compound & system & theory & remark & ²⁹Si isotropic hyperfine coupling constant [MHz] & silicon-29 dipolar hyperfine coupling constant (A∥ − A_iso)/2 [MHz] \\
\hline
silicon & pair made of a B substitutional and an Al substitutional, charge -1, spin 1/2, about C3v symmetry, nucleus: Si with 4 Si at 2.36 to 2.40 Å, 3.61 Å from the atom with the most spin, mean of 3 alike & r²SCAN on HSE06 geometries & probably depends on the cell's size; the isotropic part lacks core polarization & -22.6 & -5.91 \\
β-silicon nitride & pair made of P replacing Si and O replacing N, charge +1, spin 1/2, on the N site with 3 Si at a mean 1.73 Å, about Cs symmetry, nucleus: Si with 4 N at 1.70 to 1.78 Å, 2.89 Å from the atom with the most spin, mean of 2 alike & DD-PBE0 on HSE06 geometries & this charge is never the stable one; the isotropic part lacks core polarization & 3.40 & -0.47 \\